First-principles data

According to LAK on r2SCAN geometries, an In atom (bonded to 5 O at 2.03 to 2.21 Å) in amorphous ternary oxide containing indium and zinc in a mole ratio of 1 to 1 (defect-free, melt-quenched sample 3) (remark: such values missed their lab check, which had only other elements; a learned potential made the glass) has a ¹¹⁵In NQCC (C_Q) of -117 MHz.
According to LAK on r2SCAN geometries, an In atom (bonded to 6 O; 3.05 Å from the defect) at interstitial H (charge -1; as a hydroxyl; nearest metals Ga at 2.4 Å, Ga at 2.5 Å, Ga at 2.5 Å, Ga at 2.8 Å and In at 2.9 Å) in amorphous ternary oxide containing indium and gallium in a mole ratio of 1 to 1 (remark: such values missed their lab check, which had only other elements; a learned potential made the glass; it may ionize in a larger cell; metals trap two of the electrons, and in HSE06 such forms are almost never as stable as charge +1; includes a lasting rearrangement of the glass) has a ¹¹⁵In NQCC (C_Q) of -249 MHz.